(3NH2 + NH3)/AlN(0001) with one adsorbate on each top-layer Al, surface N atom (bonded to 2 H and Al; accepting 3 H bonds from N, donating 2 H bonds to N; level with the surface's top heavy atom; one of 9 alike) | r2SCAN ΔSCF on r2SCAN+rVV10 geometries (remark: its lab check passed, but had no case like this; the slab has an unscreened polarization field) | N 1s binding energy (referenced to the vacuum level, calibrated to one measured line): 401.50 eV | final-state term of ΔE_B(N 1s) relative to the substrate peak: 0.91 eV
amorphous indium gallium zinc oxide with an atomic ratio of In:Ga:Zn = 1:1:4, O atom (bonded to 1 Ga and 2 Zn; 2.73 Å from the defect) at interstitial H (charge +1; as a hydroxyl; nearest metals Zn at 2.3 Å, Zn at 2.4 Å, Zn at 2.4 Å, Zn at 2.6 Å and Zn at 2.7 Å) | r²SCAN (remark: not checked against measurements; a learned potential made the glass; includes a lasting rearrangement of the glass; without the cell's charged background, about 0.2 eV higher per unit of positive charge; with the core hole its sign may differ) | initial-state O 1s core-level binding energy shift relative to the O average in the defect-free film: -0.07 eV | ΔE_B(O 1s, initial state) with respect to the same site in the defect-free cell: 0.07 eV
Pt(111)/w-Al0.67Sc0.33N(0001)/Pt(111) capacitor in short circuit, 8 cation planes thick, ordered alloy with zigzag chains of the rarer cation, fcc Pt strained to fit the film, abrupt single-domain model, with 1/3 N added for each outermost cation at its top interface, at the top electrode | r2SCAN+rVV10 (remark: this method missed its lab check; includes any change in the interface's bonding) | ΔΦ_B for electrons (P away from electrode − P toward electrode): 0.09 eV | change in electron barrier height on polarisation reversal (away from the electrode minus towards it, rescaled to a thick film): 0.09 eV | effective interfacial screening length: 0.004 Å
LiSn (P2/m, monoclinic), r²SCAN geometry, b < a < c setting | r2SCAN+SOC + Boltzmann transport with a constant mean free path (remark: the same calculation in r2SCAN missed its lab check; so anisotropic that a polycrystal's value can lie far from the mean) | directionally averaged low-field Hall coefficient R_0 at T = 295 K: 0.884 ×10⁻¹⁰ m³/C
substrate-free HfO2 film 6 cation layers thick, cut parallel to the (-111) plane of the monoclinic P21/c crystal, bare, doped with 1 Al for Hf and 1 interstitial H per 44 Å² cell, dopants in the second cation layer | PBEsol on r2SCAN+rVV10 geometries (remark: not checked against measurements) | Al dopant formation energy with α-Al2O3 and H2O as sources and monoclinic HfO2 as sink: 0.819 eV per Al | change in E_vac(dopant side) − E_vac(far side) due to doping: 0.15 eV
β-Si3N4(0001) with 6.0 OH/nm² and 6.0 NH/nm², Hf(NO3)4 adsorbed, 1.50 nm² of surface per supercell | rev-vdW-DF2//r2SCAN+rVV10 (remark: not checked against measurements; includes a surface proton's move; the slab has a lower form) | adsorption energy for molecular (undissociated) adsorption, negative if favourable: -1.48 eV
bare TiN(100) versus amorphous SiO2 with 4.1 OH per nm², initial uptake of TiCl4 after the inhibitor acetic acid (100 Pa; a layer with a one-molecule gap in each cell wherever it stays), precursor at 10 Pa | transition-state theory on optB88-vdW//r2SCAN+rVV10 (no better than guessing on published processes) (remark: r2SCAN+rVV10 missed its lab check on sticking probabilities; first steps on ideal surfaces, not a film's selectivity; one patch of a glass that a learned potential made; the slab has a lower form; this approach missed its lab check on selectivity; uptake on TiN(100) is rough) | decimal log of the ratio of uptake rates on TiN(100) and on SiO2 at 150 °C: 3.6
CH4 on Mo(110) | r2SCAN+rVV10//rev-vdW-DF2 (remark: the same calculation in rev-vdW-DF2 missed its lab check) | adsorption energy (negative values indicate binding): -0.16 eV